Calculated properties

Q: What does HSE06 give for the (11-20) surface of PtAg3 [R-3m] (4.2 Å film)?
A: The theoretical band gap is 0.00 eV.

Q: What does r2SCAN give for the (110) surface of B2 ScZn [Pm-3m] (4.7 Å film)?
A: The average nearest-neighbour interatomic distance is 2.765 Å, the height difference between the highest and lowest nuclei in the film is 2.349 Å and the min. internuclear distance is 2.765 Å.

Task: estimate the r2SCAN result for the (10-10) surface of Ta2PtAl3 [P63/mmc] (4.5 Å film).
Answer: theoretical band gap 0.00 eV

Q: What does optB88-vdW give for a tantalum-for-copper substitution in orthorhombic La₂Cu₂O₅ [#55] (1/8 substitution) (remark: doubtful: the average over energy may be far from the value at the Fermi level itself, and can even change the other way)?
A: The electronic DOS in a window of about ±0.4 eV centered on the Fermi energy is 0.189 states/eV per atom.

Q: What does PBEsol give for the (101̄0) face of hexagonal Ti₆Ga₂As [#189] (6.0 Å thick)?
A: The γ_surf is 2.35 J/m^2.

Q: What does PBEsol give for the (110) face of tetragonal TiRh₂Al₃ [#123] (4.2 Å thick)?
A: The electron work function is 4.57 eV.

Q: What does N12 give for a selenium-for-arsenic substitution in tetragonal Cu₃AsS₄ (1/4 substitution) (remark: doubtful: it includes the strain energy of another functional's geometry)?
A: The substitution energy E_sub is 1.70 eV.

Task: estimate the N12 result for the (112̄0) face of rhombohedral CaHgI₂ [#166] (6.6 Å thick).
Answer: electron affinity χ 2.26 eV

Task: estimate the PET-MAD-S 1.6 (machine-learned potential) result for Ba4Sr4SiGe3 [P-43m].
Answer: enthalpy of formation -0.60 eV atom⁻¹

Task: estimate the HSE12s result for a neutral Ti interstitial in RbTi5Se8 [C2/m] (28-atom cell).
Answer: electronic DOS in a window of about ±0.4 eV centered on the Fermi energy 0.440 states/eV per atom

Task: estimate the r2SCAN result for neutral interstitial titanium in trigonal titanium sesquisulfide [#163] (40-atom simulation cell).
Answer: electronic DOS in a window of about ±0.4 eV centered on the Fermi energy 0.686 states/eV per atom

Q: What does r2SCAN give for the (101̄0) face of hexagonal Ti₃Ir₂NiGa₃ [#189] (12.3 Å thick)?
A: The average nearest-neighbour interatomic distance is 2.525 Å, the height difference between the highest and lowest nuclei in the film is 10.45 Å and the min. internuclear distance is 2.420 Å.

Q: What does PBEsol give for the (001) face of monoclinic calcium metavanadate [#15] (11.1 Å thick)?
A: The electron affinity χ is 4.28 eV.

Task: estimate the HSE06 result for Ca3CrN3 [Cmcm].
Answer: electronic DOS in a window of about ±0.4 eV centered on the Fermi energy 0.002 states/eV per atom

Task: estimate the PBEsol result for Sr substituting for In in thortveitite-type In2Ge2O7 [C2/m] (1 in 6).
Answer: lattice parameter along the a axis 6.784 Å, lattice constant b 8.961 Å, lattice parameter c 4.912 Å, average distance from the dopant site to its 6 nearest neighbors 2.507 Å and relative change in mean atomic volume 2.247 %

Task: estimate the r2SCAN result for Rb2PdF6 [Fm-3m].
Answer: enthalpy of formation -2.34 eV atom⁻¹

Q: What does PET-MAD-S 1.6 (machine-learned potential) give for the neutral germanium vacancy (site 7 of 7) in orthorhombic Ge₇C [#44] (32-atom host supercell, Ge-rich regime)?
A: The energy of formation is 1.61 eV.

Q: What does HSE06+D3(BJ) give for a 2D sheet of trigonal SbTeCl [#156] (3 layers thick) (remark: doubtful)?
A: The electron work function is 7.26 eV.

Q: What does PBEsol give for the (001) surface of Cu2InSn [Pmmn] (21.3 Å film)?
A: The electron work function is 4.00 eV.

Q: What does r2SCAN give for the (010) surface of LiC2HO2 [P-1] (14.1 Å film)?
A: The theoretical band gap is 3.46 eV.

Task: estimate the PBEsol result for Sc substituting for Zn in ZnTe [P6422] (1 in 12) (remark: doubtful).
Answer: net spin magnetic moment per cell 0.317 Bohr magnetons and largest local magnetic moment (spin contribution) 0.111 Bohr magnetons

Q: What does r2SCAN give for In5Ga3P6As2 [Pm]?
A: The lattice parameter along the a axis is 7.091 Å, the lattice constant b is 4.089 Å and the lattice parameter c is 13.62 Å.

Task: estimate the r2SCAN result for the (101) face of ThCr2Si2-type BaRu₂As₂ [#139] (7.8 Å thick).
Answer: γ_surf 1.34 J/m^2

Q: What does LDA give for monoclinic Cd₃TeSe₂ [#5]?
A: The electronic DOS in a window of about ±0.4 eV centered on the Fermi energy is 0.079 states/eV per atom.